With r²SCAN, we obtain for KLi2P2 (space group I4/mmm) a formation energy per atom of -0.60 eV/atom.

With PBE, we obtain for Ta2ReSe6 (space group Cm) a formation energy per atom of -0.71 eV/atom.

With r²SCAN, we obtain for Mg2Ir3Ge (space group P4/mmm) a formation energy per atom of -0.35 eV/atom.

Calculations on Rb2TeBr2Cl4 (space group I4/m) with r2SCAN+rVV10 yield a formation energy per atom of -1.43 eV/atom.

Calculations on Ca2GaGe3 (space group P63/mmc) with r²SCAN yield a formation energy per atom of -0.51 eV/atom.

With r²SCAN, we obtain for Rb2LiAlF6 (space group P4/mmm) a formation energy per atom of -3.42 eV/atom.

With r2SCAN+rVV10, we obtain for Cs2TeSeS (space group Pnma) a formation energy per atom of -1.02 eV/atom.

With r²SCAN, we obtain for Ca3HgGe (space group P4/nmm) a formation energy per atom of -0.61 eV/atom.

Calculations on PaNi (space group Cmcm) with r²SCAN yield a formation energy per atom of -0.32 eV/atom.

With HSE06, we obtain for SrCaO2 (space group I41/amd) a formation energy per atom of -2.85 eV/atom.

Calculations on Li2GeI4 (space group Imma) with r²SCAN yield a formation energy per atom of -0.90 eV/atom.

With r²SCAN, we obtain for CsOs3O9 (space group P6/mmm) a formation energy per atom of -1.29 eV/atom.

Calculations on CsMgAlF6 (space group Imma) with HSE06 yield a formation energy per atom of -3.61 eV/atom.

Calculations on ZnFe6O7 (space group R-3) with r2SCAN+U yield a formation energy per atom of -1.46 eV/atom.

With r²SCAN, we obtain for tin triphosphide (SnP3) (space group R-3m) a formation energy per atom of -0.03 eV/atom.

With r2SCAN+rVV10, we obtain for CsLiHfSe3 (space group Cmcm) a formation energy per atom of -1.58 eV/atom.

Calculations on SrAu4Cd2 (space group I4/mmm) with r²SCAN yield a formation energy per atom of -0.51 eV/atom.

With r2SCAN+rVV10, we obtain for Zn3Te (space group P4/mmm) a formation energy per atom of 0.23 eV/atom.

When Ba3(PO4)2 (R-3m) is measured, the formation enthalpy is -992 kcal/mol (298 K). Calculations on Ba3(PO4)2 (space group R-3m) with r²SCAN yield a formation energy per atom of -3.15 eV/atom.

Calculations on HfAsI (space group P21/m) (spin polarization neglected) with r2SCAN+D4 yield a formation energy per atom of -0.83 eV/atom.

With r2SCAN+rVV10, we obtain for RbCu3Cl4 (space group C2) a formation energy per atom of -1.02 eV/atom.

Calculations on BaBiPo3 (space group P21/m) (spin polarization neglected) with r2SCAN+rVV10 yield a formation energy per atom of -0.81 eV/atom.

Calculations on Li2MgH4 (space group Imma) with r2SCAN+rVV10 yield a formation energy per atom of -0.38 eV/atom.

Calculations on Cs3CdCl5 (space group I4/mcm) with r2SCAN+rVV10 yield a formation energy per atom of -2.05 eV/atom.

With PBE, we obtain for Ba2Ga3SnH3 (space group P3m1) a formation energy per atom of -0.48 eV/atom.

In experiments on InAsO4 (phase not stated), the formation enthalpy is -233.8 kcal/mol (298 K). With r²SCAN, we obtain for indium arsenate (InAsO4) (space group I-4) a formation energy per atom of -1.46 eV/atom.

Calculations on Hg3Te2I2 (space group I212121) with r2SCAN+rVV10 yield a formation energy per atom of -0.29 eV/atom.

With r²SCAN, we obtain for CaBi (space group Pm-3m) a formation energy per atom of -0.80 eV/atom.

When CaSeO4 (phase not stated) is measured, the formation enthalpy is -1120 kJ/mol, or -1.935 eV/atom. Calculations on calcium selenate (CaSeO4) (space group I41/a) with r²SCAN yield a formation energy per atom of -1.81 eV/atom.

With HSE06, we obtain for Mg2Ga3AlN4 (space group P3m1) a formation energy per atom of -0.68 eV/atom.

With optB86b-vdW, we obtain for Ba3O(OH)4 (space group P-3m1) a formation energy per atom of -1.98 eV/atom.

Calculations on Rb2UZrO6 (space group P4/mmm) with r²SCAN yield a formation energy per atom of -3.04 eV/atom.